| formula | space group | method | remark | result |
|---|---|---|---|---|
| SrCuAl | P4/nmm, No. 129 | DFT-r2SCAN | - | C11 86.1 GPa; C12 5.6 GPa; C13 17.9 GPa; C33 11.7 GPa; C44 22.7 GPa; C66 18.5 GPa |
| BaGdAuSe3 | Cmcm | r²SCAN+rVV10 | - | C11 106 GPa; C12 40.2 GPa; C13 22.7 GPa; C22 76.7 GPa; C23 32.8 GPa; C33 100 GPa |
| NbPd2Pt2 | C2/m, No. 12 | DFT-r2SCAN | - | C11 350 GPa; C12 206 GPa; C13 163 GPa; C22 317 GPa; C23 193 GPa; C33 326 GPa |
| La6CoRh2Pt | R3, No. 146 | DFT-r2SCAN | - | C15 -3.0 GPa |
| CaPdAl2 | Cmcm, No. 63 | DFT-r2SCAN | - | C11 148 GPa; C12 39.0 GPa; C13 63.7 GPa; C22 69.4 GPa; C23 26.4 GPa; C33 117 GPa |
| Mg2TaMoO6 | R3, No. 146 | r²SCAN+U | - | C15 -18.4 GPa |
| Pd7SnP2 | I4/mmm | DFT-r2SCAN | - | C11 233 GPa; C12 157 GPa; C13 121 GPa; C33 256 GPa; C44 52.1 GPa; C66 18.7 GPa |
| Pu2F5 | C2/c, No. 15 | DFT-r2SCAN | - | C44 40.4 GPa; C55 41.4 GPa; C66 36.7 GPa; C15 9.0 GPa; C25 4.2 GPa; C35 2.1 GPa |
| Cu2BeSiSe4 | I-42m | DFT-r2SCAN | - | C11 106 GPa; C12 60.1 GPa; C13 59.7 GPa; C33 112 GPa; C44 47.8 GPa; C66 48.9 GPa |
| platinum digermanide | P-1, No. 2 | DFT-r2SCAN | - | C24 7.2 GPa; C25 -12.8 GPa; C26 2.3 GPa; C34 10.4 GPa; C35 30.8 GPa; C36 -8.8 GPa |
| Sc5SiSe4 | I4/m, No. 87 | DFT-r2SCAN | - | C11 164 GPa; C12 47.2 GPa; C13 31.1 GPa; C33 207 GPa; C44 40.0 GPa; C66 50.2 GPa |
| Mg3(TeO3)2Br2 | C2/m | r²SCAN+rVV10 | elastically unstable | C11 116 GPa; C12 26.5 GPa; C13 31.9 GPa; C22 159 GPa; C23 11.0 GPa; C33 31.2 GPa |
| MgInF5 | C2/c, No. 15 | DFT-r2SCAN | - | C46 -6.5 GPa |
| Ba2PtGa | R3m, No. 160 | r²SCAN+rVV10 | - | C11 42.0 GPa; C12 25.3 GPa; C13 3.0 GPa; C33 20.2 GPa; C44 1.5 GPa; C14 0.6 GPa |
| Pt2TiGa | Pmmn, No. 59 | DFT-r2SCAN | - | C44 3.2 GPa; C55 32.6 GPa; C66 43.4 GPa |
| Sc8CN3S4 | R-3m, No. 166 | DFT-r2SCAN | - | C11 280 GPa; C12 77.1 GPa; C13 77.5 GPa; C33 268 GPa; C44 112 GPa; C14 -11.4 GPa |
| MnAs4 | C2/m, No. 12 | DFT-r2SCAN | - | C11 88.8 GPa; C12 21.9 GPa; C13 17.9 GPa; C22 66.0 GPa; C23 31.5 GPa; C33 83.3 GPa |
| C10H8Cl3N3OS | P-1, No. 2 | r²SCAN+rVV10 | - | C45 -4.5 GPa; C46 -0.7 GPa; C56 0.6 GPa |
| X2-scandium oxyorthosilicate | C2/c, No. 15 | DFT-r2SCAN | - | C11 275 GPa; C12 106 GPa; C13 112 GPa; C22 273 GPa; C23 64.2 GPa; C33 161 GPa |
| Hf4CoNiAs2 | Pm, No. 6 | DFT-r2SCAN | - | C46 11.7 GPa |
| Sr3Si5 | Cmcm | DFT-r2SCAN | - | C44 30.5 GPa; C55 35.9 GPa; C66 31.3 GPa |
| C12H10Br2CdN4S2 | C2/c | r²SCAN+rVV10 | - | C44 5.2 GPa; C55 3.8 GPa; C66 6.1 GPa; C15 -0.4 GPa; C25 -2.6 GPa; C35 0.1 GPa |
| La3Pd13B2 | P6/mmm, No. 191 | DFT-r2SCAN | - | C11 218 GPa; C12 110 GPa; C13 88.7 GPa; C33 244 GPa; C44 40.7 GPa |
| Ba2SrSnSe4 | P2/m, No. 10 | r²SCAN+rVV10 | - | C44 36.0 GPa; C55 36.4 GPa; C66 26.1 GPa; C15 -13.9 GPa; C25 13.9 GPa; C35 0.8 GPa |
| CaGaF6 | Fm-3m | DFT-r2SCAN | - | C11 136 GPa; C12 22.6 GPa; C44 3.4 GPa |
| RhPd3As8 | R-3, No. 148 | DFT-r2SCAN | - | C11 196 GPa; C12 90.6 GPa; C13 100 GPa; C33 181 GPa; C44 67.8 GPa; C14 18.8 GPa |
| Ti2VRh | P4/mmm, No. 123 | DFT-r2SCAN | - | C11 219 GPa; C12 131 GPa; C13 115 GPa; C33 268 GPa; C44 81.9 GPa; C66 75.2 GPa |
| Ca2MgIn5 | I4/mmm, No. 139 | DFT-r2SCAN | - | C11 84.6 GPa; C12 15.0 GPa; C13 26.7 GPa; C33 82.2 GPa; C44 33.4 GPa; C66 26.9 GPa |
| HfTi5Rh6 | Immm, No. 71 | DFT-r2SCAN | - | C44 64.2 GPa; C55 95.1 GPa; C66 60.4 GPa |
| Y3Zr2NbN6 | C2/m | DFT-r2SCAN | - | C11 416 GPa; C12 112 GPa; C13 129 GPa; C22 417 GPa; C23 130 GPa; C33 421 GPa |
| La5YMg6 | Cmmm, No. 65 | DFT-r2SCAN | - | C11 74.8 GPa; C12 2.2 GPa; C13 29.5 GPa; C22 72.7 GPa; C23 29.9 GPa; C33 46.3 GPa |
| KInS2 | C2/c, No. 15 | r²SCAN+rVV10 | - | C11 46.8 GPa; C12 26.1 GPa; C13 19.4 GPa; C22 46.5 GPa; C23 19.1 GPa; C33 50.5 GPa |